Computed values

CN-covered Si-terminated CoSi₂(111), surface cell area 1.12 nm² / RPBE//rev-vdW-DF2 (remark: not checked against measurements; at best metastable in rev-vdW-DF2) / coverage-dependent average formation energy per adsorbate, θ = 9.9 nm⁻², relative to CH₄, NH₃ and H₂ in the gas phase 3.30 eV
CHC-covered Cu(111), surface cell area 0.9 nm² / rev-vdW-DF2 (remark: at best metastable in rev-vdW-DF2) / E_form per adsorbate (mean, 10.0 nm⁻², reference states CH₄(g), H₂(g)) 4.37 eV
adlayer of dmpd on Ru(10-15), 1.69 nm² cell, dmpd: 2,4-dimethylpentadienyl / RPBE//rev-vdW-DF2 (remark: not checked against measurements) / E_form per adsorbate (mean, 0.6 nm⁻², reference states CH₄(g), H₂(g)) 5.74 eV / E_form per adsorbate (mean, 1.2 nm⁻², reference states CH₄(g), H₂(g)) 5.98 eV / E_form per adsorbate (mean, 1.8 nm⁻², reference states CH₄(g), H₂(g)) 6.58 eV / E_form per adsorbate (mean, 2.4 nm⁻², reference states CH₄(g), H₂(g)) 7.08 eV
layer of adsorbed cyclopentadienyl (Cp) on the Si-terminated (110) surface of Mo₃Si, surface cell area 1.35 nm² / rev-vdW-DF2 (remark: not checked against measurements) / E_form per adsorbate (mean, 0.7 nm⁻², reference states CH₄(g), H₂(g)) 5.17 eV / E_form per adsorbate (mean, 1.5 nm⁻², reference states CH₄(g), H₂(g)) 5.18 eV / E_form per adsorbate (mean, 2.2 nm⁻², reference states CH₄(g), H₂(g)) 5.21 eV / E_form per adsorbate (mean, 3.0 nm⁻², reference states CH₄(g), H₂(g)) 5.23 eV / E_form per adsorbate (mean, 3.7 nm⁻², reference states CH₄(g), H₂(g)) 5.50 eV / E_form per adsorbate (mean, 4.4 nm⁻², reference states CH₄(g), H₂(g)) 5.69 eV